DFT results

rev-vdW-DF2 gives SiCl₄* → SiCl₃* + Cl* on the Si-terminated tetragonal MoSi₂(112) surface with 4.0 N(CH₃)₂/nm² preadsorbed (A = 1.24 nm²) (remark: the barrier may be too low, as DFT didn't follow the whole path) a silicon-chlorine distance in the activated complex (bond being broken) of 2.73 Å, a ν_imag of the transition state (magnitude, slab frozen) of 82 cm⁻¹, a q_Bader(ads) at the TS of -0.75 e and a ZPE correction to the forward barrier of -0.05 eV.
r2SCAN gives a Ga atom (neighbours O at 1.85, 1.86, 1.86 and 1.88 Å; nearest metal Zn at 2.82 Å; 1.75 Å from the defect) at an O vacancy with one H 3.6 Å away (charge 0; as H on metal; the missing O was bonded to 1 In, 2 Ga and 1 Zn; the metals nearest to the vacant site are Ga at 1.8 Å, Zn at 2.7 Å, Ga at 3.0 Å, Ga at 3.4 Å and Ga at 3.7 Å) in InGaZnO₄ in a low-density amorphous state at 4.75 g/cm³ (remark: not checked against measurements; a learned potential made the glass; this method's Ga and In couplings were 30 to 70% too small in two measured radicals; the isotropic part lacks core polarization; this form is never the stable one in HSE06) a ⁶⁹Ga isotropic hyperfine coupling constant of 38.6 MHz, a ⁶⁹Ga principal hyperfine coupling (smallest in magnitude) of 36.3 MHz, a gallium-69 principal hyperfine parameter A of intermediate magnitude of 36.8 MHz and a largest-magnitude principal value of the ⁶⁹Ga hyperfine tensor of 42.8 MHz.